An O atom (bonded to 1 In and 3 Zn; 3.47 Å from the defect) at interstitial H (charge +1; as a hydroxyl; nearest metals Zn at 2.2 Å, Zn at 2.4 Å, Zn at 2.5 Å, Zn at 2.6 Å and Zn at 3.0 Å) in indium zinc oxide (amorphous, 1 In per 5 Zn) was studied in r2SCAN (remark: such values missed their lab check; a learned potential made the glass; includes a lasting rearrangement of the glass), where its ¹⁷O quadrupole coupling C_Q (eQV_zz/h) equals 3.53 MHz and its electric-field-gradient (EFG) asymmetry η equals 0.53.